MoOBr4 adsorbed on the Mo(110) surface by rev-vdW-DF2 (remark: some starts fell apart, so it may be short-lived) -> shortest bond from adsorbate Mo to surface Mo 2.51 Å, shortest bond from adsorbate Br to surface Mo 2.64 Å, shortest bond from adsorbate O to surface Mo 2.10 Å, longest Mo-Br bond length within the adsorbate 2.83 Å, Mo-O bond length within the adsorbate 2.26 Å